B3LYP gives a neutral S vacancy in MoSTe (space group P-3m1) (under -0.8% of biaxial strain in the (0001) plane (on the ordered crystal's own axes), 24-atom cell) (remark: doubtful) a net spin moment of the cell of 0.500 μB and a largest spin moment on one atom of 0.146 μB.